Simulation summary

Cd3ZnS4 [P-43m] was studied in WC, where its theoretical electronic band gap equals 1.11 eV.
Within DFT (PBEsol), Al7P5As2 [R3m] is found to have a transverse elastic wave velocity in the polycrystal of 3.976 km/s and a Debye temperature derived from elastic moduli of 476.8 K.
Within TASK, CuNb2Zr2 [I4/mmm] is found to have a near-Fermi-level density of states (DOS, window half-width ≈ 0.2 eV) of 0.951 states/eV per atom.
NiRhCa2Ge2 [P-4m2] was studied in MS-B86bl (remark: doubtful: it relaxed to a cell whose proportions differ from the given one's by over 8%), where its heat of formation equals -0.60 eV atom⁻¹.
Within DFT (PBEsol), ZnSn [Pm-3m] is found to have a volume of 20.9 Å3/atom.
Within B3LYP, wurtzite GaN [P63mc] (+2.4% uniaxial strain along [1-100]) is found to have a theoretical min. direct gap of 3.405 eV. In the lab, unstrained GaN (P63mc) shows a band gap of 3.4 eV (bulk).
Within r2SCAN meta-GGA, InGaAl2N3As [Cm] is found to have a mass per unit volume of 5.195 g/cm³, a ⟨d_NN⟩ of 2.018 Å, a lattice constant a of 6.855 Å, a lattice parameter b of 7.039 Å, a c lattice constant of 5.755 Å and a lattice angle β of the conventional cell of 125.1 deg.
ordered GeSSe0.5Te0.5 [P3m1] (cell parameters taken from Sn2S2SeTe) was studied in DFT-LDA, where its near-Fermi-level density of states (DOS, window half-width ≈ 0.2 eV) equals 0.730 states/eV per atom.